Computed values

IM2 (aqueous Ta–O cleavage by H2PO4⁻, TaO(OH)2-OTaO(OH)2 cluster model of Ta2O5), 3 further explicit waters, etchant at 1 mol/L, a path on which the metal first binds the new group; at this point: with the bond whole and a new group other than water on the metal
functional: B3LYP-D4/C-PCM
Ta–O_LG distance (LG: leaving group): 2.142 Å